First-principles data

crystal; space group; system; method; remark; result
ScFeGe; P6̄2m, no. 189; -; DFT (r2SCAN); -; calculated bandgap 0.0 eV
Os₂BeSi₂; I4/mmm, no. 139; -; DFT-PBEsol; -; ΔEf -0.4 eV per atom
CsHfReN₄; R3̄m, no. 166; -; DFT (r2SCAN); -; "density 5.85 g/cm3; energy relative to competing phases 54 meV atom⁻¹; cohesive energy (E_coh) 5.62 eV per atom"
K₂Ti₅O₁₀; Cmcm, no. 63; -; SCAN; -; V/N 14 Å³ per atom
SrCaEr₆Ir₁₄Si₁₄; Pmm2, no. 25; -; DFT (r2SCAN); 4f moments left out; magnetic moment 0.0 μB per atom
La₅Au₂Bi₃Sb₂; I4/mmm, no. 139; -; r²SCAN+D4; -; "density 8.46 g/cm3; energy relative to competing phases 95 meV atom⁻¹; density of states at the Fermi level 0.31 per eV per atom"
Hf2Ta5Fe6; R-3m; -; DFT (r2SCAN); -; V/N 15 Å³ per atom
PbLa3Sb4S12; P1; (101) surface; r²SCAN+rVV10; -; γ_surf 0.5 J m⁻²
La₂₉As₂₄Te₄Se₃; C2/m, no. 12; -; r²SCAN+rVV10; -; "density 5.92 g/cm3; energy relative to competing phases 25 meV atom⁻¹; cohesive energy (E_coh) 5.44 eV per atom; density of states at the Fermi level 0.09 per eV per atom"
Si₃₇C₃₅; P3m1, no. 156; neutral missing Si atom (VSi), Si-rich chemical potentials; DFT (r2SCAN); -; formation energy E_f 1.0 eV
Sr₃LaSbTe₂Se; R3m, no. 160; -; r²SCAN+rVV10; -; bulk modulus K 42 GPa
Ca₅MgHfO₈; Immm, no. 71; ion: Cu, by: interstitial, directions: 1; HSE06 (on a learned potential's structures, which DFT didn't relax again where its forces were small, with any size correction from that potential's own relaxations, and in HSE06's lattice); here with no correction for the supercell's size; HSE06 diffusion barrier for interstitial copper along the most favourable path 2.02 eV
MnPd₁₅S₁₆; I4̄, no. 82; -; DFT (r2SCAN); -; "density 6.41 g/cm3; energy relative to competing phases 21 meV atom⁻¹; cohesive energy (E_coh) 3.99 eV per atom"
Ti₉Hg₂C₆F₄; P3̄1m, no. 162; -; DFT-PBEsol; -; calculated bandgap 0.0 eV
(COS)(CO₂)₅; Pc, no. 7; -; r²SCAN+rVV10; -; "density 1.73 g/cm3; energy relative to competing phases 35 meV atom⁻¹; cohesive energy (E_coh) 5.72 eV per atom"
TiZn₁₆Sn₇Si₈P₃₂; P4̄, no. 81; -; r²SCANh; -; calculated bandgap 1.7 eV
ZrTiSn₂O₆; R3, no. 146; -; hybrid DFT (HSE06); -; calculated bandgap 2.8 eV
Hf₃Ge; I4̄, no. 82; -; DFT-PBEsol; -; magnetic moment 0.0 μB per atom
VFe5CoPd; P4/mmm; (001) surface; DFT (r2SCAN); -; γ_surf 2.0 J m⁻²
Ba₆Ti₄Nb₄O₁₉; Fmm2, no. 42; -; DFT (r2SCAN); -; "shear modulus G 79 GPa; Young's modulus (Y) 198 GPa"
ZnSc3GaAl2O10; C2/c; -; DFT (r2SCAN); -; "density 4.40 g/cm3; cohesive energy (E_coh) 6.22 eV per atom"
Ti₁₆Ge₈O₄₇Se; P1, no. 1; -; HSEsol; -; calculated bandgap 3.9 eV
Tl₂Hf₄N₃; P3̄m1, no. 164; -; DFT (r2SCAN); -; ΔEf -1.2 eV per atom
Gd3NSe3; Pnma; (100) surface; r²SCAN+rVV10; -; ionization potential (IP) 5.2 eV